- a shorted capacitor of polar (Pca21) Hf0.5Zr0.5O2 (001) between Ti-ended TiN(111) electrodes, 8 cation planes thick, ordered alloy, rock-salt TiN strained to fit the film, single domain, polarization counted from cubic fluorite, with Sn in place of all the outermost cations at its top interface, polarized away from the top interface: LDA on r2SCAN+rVV10 geometries (remark: not checked against measurements; an interface reacted; the film became distorted at an interface; the reference film became distorted at an interface) shift of the top interface's electron barrier from the stoichiometric interface's 1.59 eV
- a shorted capacitor of polar (Pca21) Hf0.5Zr0.5O2 (001) between Mo(110) electrodes, 8 cation planes thick, ordered alloy, bcc Mo strained to fit the film, abrupt single-domain model, polarization counted from cubic fluorite, with Sr in place of all the outermost cations and 1 O removed for each outermost cation at its top interface, polarized away from the top interface: PBEsol on r2SCAN+rVV10 geometries (remark: not checked against measurements) shift of the top interface's electron barrier from the stoichiometric interface's 0.65 eV